Computed values

* Pb₄SnSe₂Te₃(010) surface in Imm2, No. 44, 12.6 Å slab: r2SCAN+rVV10 (remark: doubtful: it includes the strain energy of another functional's geometry) surface energy per unit area 0.27 J/m^2
* LaRuFeP2 in I-4m2, (100) surface, 9.8 Å film: MACE-MPA-0 (machine-learned potential) surface energy per unit area 1.43 J/m^2
* HgSnSe(112̄0) surface in P3m1, No. 156, 6.2 Å slab: DFT (LDA) (remark: doubtful: it includes the strain energy of another functional's geometry) surface energy per unit area 0.46 J/m^2
* Zr₄RuAlC₂(112̄0) surface in P6̄m2, No. 187, 4.9 Å slab: PET-OMat-S (machine-learned potential) surface energy per unit area 1.89 J/m^2
* Ba₄As₂O(100) surface in I4mm, No. 107, 5.1 Å slab: DFT-PBEsol surface energy per unit area 0.37 J/m^2
* La₂AuP₂O(110) surface in C2/m, No. 12, 8.0 Å slab: DFT-PBEsol surface energy per unit area 1.15 J/m^2
* Pb₂Sn₂SeTe₃(100) surface in C2/m, No. 12, 14.5 Å slab: DFT (LDA) (remark: doubtful: it includes the strain energy of another functional's geometry) surface energy per unit area 0.59 J/m^2
* CsYMnBr6 in P312, (11-20) surface, 7.0 Å film: r2SCAN+rVV10 surface energy per unit area 0.17 J/m^2